First-principles data

According to r2SCAN with HSE06 band edges, an oxygen-site vacancy in Dy2O3 (Ia-3, no. 206) has a unpaired electrons (charge +2) of 0.00, a unpaired electrons (charge +1) of 1, a unpaired electrons (charge 0) of 0.00 and a unpaired electrons (charge -1) of 1.